First-principles data

With DFT-r2SCAN, we obtain for BaSrIn4O8 (Pm, #6) (at 12 GPa) a maximum distance from O to its first-shell neighbors of 2.252 Å and a volumetric strain of -8.368 %. With HSE06+D3, we obtain for C16H24Cl2N2O4 (P-1, #2) (-1% biaxial strain in the (001) plane) a maximum distance from O to its first-shell neighbors of 1.257 Å and a strain perpendicular to the (001) plane of 1.171 %. Calculations on C22H12N2O2S (P-1, #2) (at 1 GPa) with rVV10 yield a maximum distance from O to its first-shell neighbors of 1.457 Å and a volumetric strain of -5.746 %. Calculations on baddeleyite (ZrO2) (-1.5% uniaxial strain along [001]) with DFT-r2SCAN yield a maximum distance from O to its first-shell neighbors of 2.247 Å and a ⟨ε⊥⟩ of 0.276 %. With DFT-r2SCAN, we obtain for Cd4Hf3SnO12 (P-1, #2) a maximum distance from O to its first-shell neighbors of 2.410 Å. With r²SCAN+rVV10, we obtain for beta-PbO (+1% uniaxial strain along [010]) a maximum distance from O to its first-shell neighbors of 2.466 Å and a ⟨ε⊥⟩ of -0.162 %. Calculations on C6Cl4O2 (P21/c, #14) (+0.75% biaxial strain in the (001) plane) with HSE06+D3 yield a maximum distance from O to its first-shell neighbors of 1.212 Å. Calculations on Sn2SeSO10 (C2) (at 6 GPa) with DFT-HSE06 yield a maximum distance from O to its first-shell neighbors of 1.908 Å and a volumetric strain of -8.282 %.